First-principles data

butanal adsorbed on dried amorphous SiO2, with strained, exposed Si and 1.4 free OH per nm², coverage 0.69 per nm², intact by r2SCAN+rVV10 (remark: this method missed its lab check; one small patch, and a learned potential made the glass; the surface is metastable, as it has a lower form; at best metastable, as a reacted form is lower in r2SCAN+rVV10) -> binding energy to the surface (negative if bound) -1.30 eV